Computed values

* K2Li2ThS4 (C2/m), (010) surface, 8.2 Å film: GAM ionization potential 4.4 eV
* LaMnFeSi2 (I-4m2), neutral Fe vacancy, 25-atom cell, from the pure elements: HSE06 (remark: doubtful: it includes the strain energy of another functional's geometry) formation energy 0.7 eV
* Mg3ZnO4 (magnesium zinc oxide) (C2/c, no. 15), Mg-site Li (site 2 of 2), 1 of 12 replaced: r2SCAN+D3(BJ)-ATM (remark: doubtful: it includes the strain energy of another functional's geometry) substitution energy 3.4 eV
* MnFe3Ni2 intermetallic (C2/m, no. 12): MACE-MPA-0 (machine-learned potential) bulk modulus 152 GPa
* Ru2CoNiGe4 (ruthenium cobalt nickel germanide) (Cm, no. 8), (010) slab, 5.6 Å thick: HSE06 (remark: doubtful: it includes the strain energy of another functional's geometry) surface energy 1.7 J/m2
* Ta3TiC4, (11-20) film, about 8 Å thick ({110} on the underlying cubic axes), with W for the outermost Ta: PBEsol mean distance to the nearest neighbour 2.110 Å, height between the outermost atoms 6.361 Å, distance from a replaced site to the nearest atom of the rest of the film 2.036 Å
* Sr3B2O6 (R-3c, no. 167), B-site Ga, 1 of 8 replaced: B3LYP computed widest gap near the Fermi level 5.920 eV, computed gap between filled and empty levels 5.920 eV
* In7RuSb8 (Fmm2), close pair: r2SCAN+D3(BJ) (remark: doubtful) interaction energy of the pair (negative for attraction) -0.426 eV